Simulation summary

1. CoNbO4 [C2/m]: r2SCAN+U elastic stiffness C11 326 GPa, elastic stiffness C12 118 GPa, elastic stiffness C13 115 GPa, elastic stiffness C22 395 GPa, elastic stiffness C23 77.1 GPa, elastic stiffness C33 394 GPa
2. Cu2MgV2O8 [C2/m]: r2SCAN meta-GGA ΔE_f -2.07 eV atom⁻¹